First-principles data

Task: estimate the vdW-DF-C09 result for Ga₂IrTi₅ in I4/mmm, #139.
Answer: D(E) averaged from about 0.2 eV below to about 0.2 eV above EF 0.660 states/eV per atom

Task: estimate the r²SCAN+SOC result for WTl₂Br₆ in Fm3̄m, #225 (-2% biaxial strain in the (111) plane).
Answer: D(E) averaged from about 0.2 eV below to about 0.2 eV above EF 0.947 states/eV per atom, E_strained − E_unstrained 3.199 meV/atom and direction-averaged in-plane stress σip (positive for tension) -0.909 GPa